Mo(CO)6 adsorbed on Mo(110) with a precoverage of 9.1 CO nm⁻², 1.75 nm² cell by RPBE//rev-vdW-DF2 (remark: the same calculation in rev-vdW-DF2 missed its lab check on clean surfaces) => chemisorption or physisorption energy (negative if bound) 1.01 eV, adsorption energy relative to that on the clean surface (positive = destabilized) 3.06 eV
AlEt3 adsorbed on fluorinated monoclinic HfO2(001), with 7.6 bridging F per nm², coverage 0.95 per nm², intact by r2SCAN+rVV10 (remark: not checked against measurements; one of several forms of this termination; counts from the monomer, though the vapour can be largely dimers; the surface is metastable, as it has a lower form) => E_slab+ads − E_slab − E_ads,free -2.09 eV